With rev-vdW-DF2, we obtain for Sc_Ti in TiSi₂(131) (C54 phase, Si/Ti termination, site depth 2.8 Å) (indexed with a < b < c) (remark: this method missed its lab check on pure metals) a substitution energy (Sc taken from solid Sc, Ti returned to solid Ti) of 0.64 eV and a segregation energy (from the like site 4.6 Å deep, negative if this site is favored) of -0.01 eV.